rev-vdW-DF2 gives the band of the Si-O stretch of OH bonded to Al and Si (one mode per cell) at the reacting site after the step Al-O-H* + HfCl4 → Al-O-HfCl3* + HCl (earlier: AlMe3 monomer binds at O-H and loses Me as CH4, then H2O replaces the grafted group's Me with OH, releasing CH4 (twice)) on α-cristobalite SiO2(101) with 4.9 single silanols per nm² (1.6 nm² cell) (remark: the product may have lower forms) an average bond length for the stretching mode of 1.689 angstrom.
PBE0-D3(BJ)//ωB97X-D3(BJ) predicts that the gas-phase dissociation AsMe2(tBu) → AsMe(tBu) + CH3 (remark: not checked against measurements) has a BDE at 0 K of 2.69 eV.
PBEsol + Landauer transport predicts that nitrogen at a Σ13 (510)[001] symmetrical tilt grain boundary in body-centered cubic tungsten (solute in interstitial positions, 3.91 per nm² of boundary area) (remark: the same calculation in r2SCAN missed its lab check on pure metals' clean boundaries; the solute changed the boundary's structure; may not be converged) has a ΔγGB (specific resistance change from the clean GB) of 0.574 fΩ m², a resistance–area product (RA) of 1.33 fΩ m², a mean probability of electron backscattering at the interface of 56.0 % and a specific Landauer conductance (per unit area) of 0.4215 ×10¹⁵ S/m².
LAK with a full core hole on r²SCAN geometries predicts that an O atom (of a hydroxyl; neighbours Ga at 1.85 Å (which has 4 O), Zn at 1.97 Å (4 O); H at 0.971 Å; 0.97 Å from the defect) at interstitial H (charge +1; as a hydroxyl; nearest metals Ga at 2.4 Å, Zn at 2.6 Å, Ga at 2.7 Å, Zn at 2.9 Å and Ga at 3.1 Å) in a-Ga-Zn-O (cation ratio Ga:Zn = 1:1) (broadened by 1 eV, energy scale aligned to the experimental peak of ZnO) (remark: such values missed their lab check; a learned potential made the glass) has an oxygen K-edge photoabsorption onset (defined by σ reaching 0.25 Mb) of 534.11 eV, an O K-edge XAS centroid (528–548 eV) of 539.38 eV and an energy of the sole O K-edge XANES peak of 537.0 eV.
BEEF-vdW + harmonic transition-state theory on rescaled rev-vdW-DF2 geometries and vibrations gives outward H diffusion at the (100) facet of ferromagnetic Ni (1.8 H atoms per nm², from the lowest-energy site 2.15–4.3 Å below the surface to the lowest-energy site up to 2.15 Å below it, without tunneling) (remark: the same calculation in rev-vdW-DF2 missed its lab check) a log₁₀(k/s⁻¹) at 200 °C of 7.9, a log₁₀(k/s⁻¹) at 300 °C of 8.8 and a log₁₀(k/s⁻¹) at 400 °C of 9.4.
DFT (r2SCAN) gives C at an interstitial site (C_{i}) in baddeleyite-type HfO2 (neutral charge state) (remark: its structure depends on the supercell's size) a nearest-neighbor C–Hf distance of 2.18 angstrom, a radial force constant of the shortest C–Hf pair of 13.6 eV/Å², a d(C–Hf) for the 2nd closest Hf atom of 2.30 angstrom, a bond-stretching force constant between carbon and its 2nd closest hafnium atom of 7.8 eV/Å², a distance between C and its 4th closest O neighbour of 2.55 angstrom and a spring constant along the line from carbon to the 4th closest oxygen atom of 2.1 eV/Å².
one-shot HSE06 on r²SCAN+rVV10 orbitals and geometries gives an unsupported 6-cation-layer (100) slab cleaved from ferroelectric o-ZrO2 (Pca21) (polar axis c, 1×2 cell, bare, doped with 1 N for O and 1 F for O per 51 Å² cell, dopants in the middle layers) (remark: not checked against measurements; the doped film is only metastable) an E_sol(N), HF and NH3 consumed, H2O released of 1.822 eV per N.
DD-r²SCAN predicts that a complex of Ca at the Ga position and Ca at the Ga position (Ca_{Ga}–Ca_{Ga}) in GaN (most stable configuration of each charge state) (remark: not checked against measurements) has a relaxation volume at charge -1, Fermi level at the top of the valence band of 22.2 Å^3, a charge-state -1 relaxation volume, Fermi level pinned to the conduction band edge of 16.1 Å^3, a rate of change of the formation energy with equibiaxial tensile strain in (001), charge -1, Fermi level at the top of the valence band of -525 meV/%, a lowest slope of formation energy vs. tensile strain among defect orientations, uniaxial stress along [100], charge -1, Fermi level at the valence band maximum of -180 meV/% and a formation energy change per unit tensile strain under [100] uniaxial stress, highest value over orientations, q = -1, EF at the valence band maximum of -175 meV/%.
r²SCAN on r²SCAN+rVV10 geometries gives a surface Si atom (bonded to 3 Ge, and to C of the adsorbate; 0.4 Å below the adsorbate-free surface's top heavy atom) beside reacted GaMe3 (split into C2H6Ga (on Ge) and CH3 (on Si)) on clean p(2×2)-reconstructed Si0.5Ge0.5(100) surface with asymmetric dimers (θ = 0.82 nm⁻²) (remark: one random arrangement of the alloy; other products may be lower) a ground-state Bader charge of Si of 1.05 e and a q_Bader(Si) with the core hole (hole charge included) of 0.02 e.
hybrid DFT (HSE06) gives C on Al's site in GaAl7N8 (Cm) (an ordered alloy, on the 4b site with 4 N neighbours at a mean 1.89 Å) (remark: a charge may not be stable; a further charge may be stable; this method missed its lab check) a lower end of the stable charge-state range of -3 e.
ωB97X-D3(BJ) gives the transition state for the gas-phase abstraction reaction SnCl2 + SiCl3 → SnCl + SiCl4 (reaction path with 2S+1 = 2) a length of the breaking Sn–Cl bond of 2.64 angstrom, a Mayer bond order (MBO) of the Sn–Cl bond being broken of 0.47, an interatomic distance R(Si-Cl) of the incipient bond of 2.28 angstrom and a Si–Cl Mayer bond order (forming bond) of 0.76.
DD-PBE0 on r²SCAN+rVV10 geometries gives perovskite BaTiO3 with 1 La for Ba and 1 Ga for Ti in 8 formula units (one quasi-random cell, stress-free, space group R3m) (remark: not checked against measurements) a theoretical band gap Eg of 3.75 eV.
r²SCAN+rVV10//rev-vdW-DF2 gives CH3 adsorbed on Al-terminated θ-CuAl2(001) precovered with 3.8 (Cp) per nm² (1.83 nm² cell) (remark: the same calculation in rev-vdW-DF2 missed its lab check on clean surfaces; the surface itself rearranges; the search may have missed a lower arrangement of the layer; the clean surface's cell may differ in width) an adsorption energy difference from the bare surface (positive if weaker) of 0.47 eV.
DFT (r2SCAN) gives the 11 non-hydroxyl O atoms (those within 4 Å of the defect) at interstitial H (charge -1; as a hydroxyl; nearest metals In at 2.4 Å, In at 2.5 Å, Zn at 2.6 Å, Zn at 2.8 Å and In at 3.0 Å) in a-In-Zn-O (cation ratio In:Zn = 1:3) (remark: not checked against measurements; a learned potential made the glass; it may ionize in a larger cell; metals trap two of the electrons, and in HSE06 such forms are almost never as stable as charge +1; without the cell's charged background, about 0.2 eV higher per unit of positive charge) an average initial-state O 1s core-level binding energy shift relative to the same atoms in the defect-free structure of -0.03 eV.
DD-RSH-CAM gives Cd at the B position (Cd_{B}) in Al7BN8 (Cm) (chemically ordered alloy) (remark: a charge may not be stable; the carriers may be the host's own; a further charge may be stable; this method missed its lab check) a lower end of the stable charge-state range of -3 e.
rev-vdW-DF2 gives an ordered monolayer of the phosphonic acid C18H39O3P (R-PO(OH)2 → RPO3H* + H*, R = octadecyl, H* on a surface anion) on bare tetragonal SrTiO3(001), SrO-ended (remark: this kind of calculation missed its lab check; at one density or more, protons moved, so the layer isn't quite the equation's product; at one density or more, includes a rearrangement of the surface) a grafting density giving the lowest per-molecule energy (of 2.2, 3.3 and 4.95) of 2.20 molecules/nm².
r²SCAN-D4//ωB97X-D3(BJ) predicts that the gas-phase oxidative addition Ir(hfac)(CO)2 + CH3CH2I → Ir(C2H5)(hfac)I(CO)2 (hfac: hexafluoroacetylacetonate) (remark: the same calculation in ωB97M-V missed its lab check on transition metals' reaction enthalpies; the path may end in a higher isomer of the product) has an enthalpy change from reactants to products at 298 K of -69.8 kJ mol⁻¹.
ωB97M-V//ωB97X-D3(BJ) gives the gas-phase ligand exchange Ti(CH3)CpCl2 + Al(CH3)3 → Ti(CH3)2CpCl + Al(CH3)2Cl an Eckart tunnelling factor κ at 100 °C for the highest TS of 1, an Eckart tunnelling factor κ at 200 °C for the highest TS of 1, an Eckart tunnelling factor κ at 300 °C for the highest TS of 1 and an Eckart tunnelling factor κ at 400 °C for the highest TS of 1.
harmonic transition-state theory on RPBE//rev-vdW-DF2 predicts that the reaction Ru(cymene)(tmm)* → Ru(CH2C(CH)CH2)(cymene)* + H* on Ru(0001) precovered with 7.5 NH per nm² (1.59 nm² cell, cymene: p-cymene, tmm: trimethylenemethane) (remark: the layer has a lower arrangement that the search missed; any barrier to entering the layer is left out; may be too fast, as any rise to the separated fragments isn't counted) has a log10 of the reactive sticking coefficient at 300 °C, neglecting site blocking by the layer of -22.7.
PBEsol on HSE06 geometries gives a complex of Ti at the Al position and Li at the Al position (Ti_{Al}–Li_{Al}) in AlN (charge -2, spin 1/2, about Cs symmetry, nucleus: Li with 4 N at 1.99 to 2.08 Å, part of the defect, 2.9 Å from the atom with the most spin) an a_iso(⁷Li) of -0.29 MHz, a lithium-7 axial hyperfine parameter (A∥ − a_iso)/2 of 1.11 MHz, a nuclear quadrupole coupling constant of lithium-7 of -0.13 MHz and a spin-up minus spin-down electron count in the atom's Voronoi cell of 0.006 electrons.
LAK on r²SCAN geometries predicts that an O atom (bonded to 3 In; 3.78 Å from the defect) at interstitial H (charge -1; as H on metal; nearest metals Ga at 1.6 Å, In at 2.8 Å, In at 3.1 Å, In at 3.3 Å and Ga at 3.3 Å) in amorphous In-Ga-Zn oxide (In:Ga:Zn = 4:1:1) (remark: such values missed their lab check; a learned potential made the glass; usually not the lowest form at this charge) has an electric quadrupole coupling constant C_Q of the O-17 nucleus of -2.04 MHz.
r²SCAN on HSE06 geometries gives Tc on In's site in bixbyite In2O3 (Ia-3) (charge +1, spin 3/2, on the In site with 6 O at a mean 2.18 Å, about S6 symmetry, nucleus: O with 1 Tc at 2.04 Å and 3 In at 2.19 to 2.27 Å, 2.04 Å from the atom with the most spin, mean of 6 alike) (remark: in a test radical the isotropic part was over 25% off the all-electron value) a ¹⁷O isotropic hyperfine coupling constant of -3.04 MHz and an anisotropic ¹⁷O hyperfine coupling constant b (A∥ = a + 2b) of 1.84 MHz.
binary-encounter-Bethe (BEB) theory on G0W0 levels//ωB97X-D3(BJ) predicts that gaseous AsF2Br (name: bromodifluoroarsine) (remark: not checked against measurements) has a total electron-impact ionization cross section at 12 eV of 0.144 Å², a total electron-impact ionization cross section at 15 eV of 1.11 Å², a total electron-impact ionization cross section at 20 eV of 3.04 Å², a total electron-impact ionization cross section at 30 eV of 6.00 Å², a total electron-impact ionization cross section at 50 eV of 8.58 Å² and a total electron-impact ionization cross section at 70 eV of 9.27 Å².
hybrid DFT (HSE06) predicts that Sb at the La position (Sb_{La}) in hexagonal La2O3 (net magnetization 0 μB (q = 0), 1 μB (q = -1)) (remark: one charge is never the lowest (negative U); from an extrapolated curve; such values missed their lab check) has an E(q = -1, Req of q = 0) − E(q = -1, Req of q = -1) of 1.85 eV and a S (q = -1, from the q = 0 geometry) of 91.